Simulation summary

Q: What does harmonic transition-state theory on optB88-vdW//rev-vdW-DF2 give for the reaction cyclo[CCCHCH(O)CHCH]* + O* → cyclo[CCCCHCH(O)CH]* + OH* on Mo(110) (remark: the same calculation in rev-vdW-DF2 missed its lab check on barriers)?
A: The log10 of the forward rate constant in s⁻¹ (200 °C, per site at unit coverages) is -9.0, the log10 of the forward rate constant in s⁻¹ (300 °C, per site at unit coverages) is -5.1, the log10 of the forward rate constant in s⁻¹ (400 °C, per site at unit coverages) is -2.4 and the log10 of the backward rate constant in s⁻¹ (300 °C, per site at unit coverages) is 7.2.

Q: What does harmonic transition-state theory on RPBE//rev-vdW-DF2 give for the reaction IrO(EtCp)* → IrO* + (EtCp)* on Ir(111) (remark: a much lower path may exist; DFT didn't follow the whole path)?
A: The log10 of the forward rate constant in s⁻¹ (200 °C) is -2.6, the log10 of the forward rate constant in s⁻¹ (300 °C) is 0.0, the log10 of the forward rate constant in s⁻¹ (400 °C) is 1.9 and the log10 of the backward rate constant in s⁻¹ (300 °C, per site at unit coverages) is -5.1.

Q: What does harmonic transition-state theory on RPBE//rev-vdW-DF2 give for the elementary step HCO* → CH* + O* over the silicon-terminated (021) facet of C49-phase TiSi$_{2}$ (axis convention a < c < b)?
A: The log10 of the forward rate constant in s⁻¹ (200 °C) is 8.0, the log10 of the forward rate constant in s⁻¹ (300 °C) is 8.8, the log10 of the forward rate constant in s⁻¹ (400 °C) is 9.4 and the log10 of the backward rate constant in s⁻¹ (300 °C, per site at unit coverages) is -6.4.

Task: estimate the harmonic transition-state theory on r2SCAN+rVV10//rev-vdW-DF2 result for AlH(CH$_{3}$)$_{2}$Br* dissociation to Al(CH$_{3}$)$_{2}$Br* + H* on the (110) face of the γ phase of TiAl, Al-terminated (remark: the same calculation in rev-vdW-DF2 missed its lab check on barriers; a bond is so stretched that an adsorbate may be little more than its pieces; the saddle has no imaginary mode on a rigid slab; the slab's lower magnetic state isn't used).
Answer: log10 of the forward rate constant in s⁻¹ (200 °C) 12.1, log10 of the forward rate constant in s⁻¹ (300 °C) 12.1 and log10 of the forward rate constant in s⁻¹ (400 °C) 12.1

Task: estimate the harmonic transition-state theory on r2SCAN+rVV10//rev-vdW-DF2 result for the reaction Al(CH3CH(CH2)CH3)2(acac)* → Al(CH3CH(CH2)CH3)(acac)* + CH3CH(CH2)CH3* on Al-terminated RuAl(100) (acac: acetylacetonate) (remark: the same calculation in rev-vdW-DF2 missed its lab check on barriers).
Answer: log10 of the forward rate constant in s⁻¹ (200 °C) 3.7, log10 of the forward rate constant in s⁻¹ (300 °C) 5.2, log10 of the forward rate constant in s⁻¹ (400 °C) 6.3, log10 of the backward rate constant in s⁻¹ (300 °C, per site at unit coverages) 3.8 and log10 of the reaction probability per collision from the gas (300 °C) 0.0

Task: estimate the harmonic transition-state theory on optB88-vdW//rev-vdW-DF2 result for conversion of the ring species cyclo[C(CHCH$_{2}$)CHCHCHCH]* to cyclo[C(CCH$_{2}$)CHCHCHCH]* with release of H* onto Al/Ir-terminated IrAl(110) (remark: the same calculation in rev-vdW-DF2 missed its lab check on barriers).
Answer: log10 of the forward rate constant in s⁻¹ (200 °C) 2.4, log10 of the forward rate constant in s⁻¹ (300 °C) 4.3, log10 of the forward rate constant in s⁻¹ (400 °C) 5.6 and log10 of the backward rate constant in s⁻¹ (300 °C, per site at unit coverages) 6.9

Task: estimate the harmonic transition-state theory on optB88-vdW//rev-vdW-DF2 result for NH$_{3}$* + I* → NH$_{2}$* + HI* on the Si-terminated IrSi(011) surface (b < a < c) (remark: the same calculation in rev-vdW-DF2 missed its lab check on barriers).
Answer: log10 of the forward rate constant in s⁻¹ (200 °C, per site at unit coverages) -0.7, log10 of the forward rate constant in s⁻¹ (300 °C, per site at unit coverages) 1.8, log10 of the forward rate constant in s⁻¹ (400 °C, per site at unit coverages) 3.5 and log10 of the backward rate constant in s⁻¹ (300 °C, per site at unit coverages) 10.9

Task: estimate the harmonic transition-state theory on optB88-vdW//rev-vdW-DF2 result for the reaction cymene* + O* → cyclo[C(C(CH3)2)CHCHC(CH3)CHCH]* + OH* on Ru(10-11) (cymene: p-cymene) (remark: the same calculation in rev-vdW-DF2 missed its lab check on barriers; the barrier may be too low, as DFT didn't follow the whole path).
Answer: log10 of the forward rate constant in s⁻¹ (200 °C, per site at unit coverages) 0.8, log10 of the forward rate constant in s⁻¹ (300 °C, per site at unit coverages) 2.9, log10 of the forward rate constant in s⁻¹ (400 °C, per site at unit coverages) 4.5 and log10 of the backward rate constant in s⁻¹ (300 °C, per site at unit coverages) 3.3

Q: What does harmonic transition-state theory on rev-vdW-DF2 give for the dissociation of adsorbed cyclo[CH(SiH)CHCHCHCH] into adsorbed Cp and SiH on the Si-terminated (10$\bar{1}$1) surface of hexagonal MoSi$_{2}$ (remark: this method missed its lab check on barriers)?
A: The log10 of the forward rate constant in s⁻¹ (200 °C) is 5.2, the log10 of the forward rate constant in s⁻¹ (300 °C) is 6.7, the log10 of the forward rate constant in s⁻¹ (400 °C) is 7.8 and the log10 of the backward rate constant in s⁻¹ (300 °C, per site at unit coverages) is 7.8.

Q: What does harmonic transition-state theory on r2SCAN+rVV10//rev-vdW-DF2 give for the surface step Rh(CH$_{2}$CHCH$_{2}$)$_{3}$* + H* → Rh(CH$_{2}$CHCH$_{2}$)$_{2}$* + CH$_{3}$CHCH$_{2}$* on an Rh(111) slab carrying 12.7 preadsorbed H atoms per nm² (in-plane cell area 1.57 nm²) (remark: the same calculation in rev-vdW-DF2 missed its lab check on clean surfaces' barriers; the path may rise further; only an estimate, as no saddle converged; the slab's lower magnetic state isn't used; may be too fast, as any rise to the separated fragments isn't counted)?
A: The log10 of the forward rate constant in s⁻¹ (200 °C, per site at unit coverages) is 6.9, the log10 of the forward rate constant in s⁻¹ (300 °C, per site at unit coverages) is 7.8 and the log10 of the forward rate constant in s⁻¹ (400 °C, per site at unit coverages) is 8.5.

Task: estimate the harmonic transition-state theory on rev-vdW-DF2 result for splitting of Al(C$_{2}$H$_{5}$)F* into AlF* + C$_{2}$H$_{5}$* on the mixed aluminum/cobalt-terminated CoAl(110) surface (remark: this method missed its lab check on barriers).
Answer: log10 of the forward rate constant in s⁻¹ (200 °C) 9.6, log10 of the forward rate constant in s⁻¹ (300 °C) 10.0, log10 of the forward rate constant in s⁻¹ (400 °C) 10.3 and log10 of the backward rate constant in s⁻¹ (300 °C, per site at unit coverages) 8.0

Q: What does harmonic transition-state theory on r2SCAN+rVV10//rev-vdW-DF2 give for the dissociation of adsorbed Co(CO)$_{3}$(NO) into adsorbed Co(CO)$_{3}$ and NO on the Si-terminated CoSi$_{2}$(111) surface precovered with 16.1 silicon atoms per nm² (in-plane cell area 1.12 nm²) (remark: the same calculation in rev-vdW-DF2 missed its lab check on clean surfaces' barriers)?
A: The log10 of the forward rate constant in s⁻¹ (200 °C) is 1.9, the log10 of the forward rate constant in s⁻¹ (300 °C) is 3.9, the log10 of the forward rate constant in s⁻¹ (400 °C) is 5.3, the log10 of the backward rate constant in s⁻¹ (300 °C, per site at unit coverages) is 6.6 and the log10 of the reaction probability per collision from the gas (300 °C) is -5.3.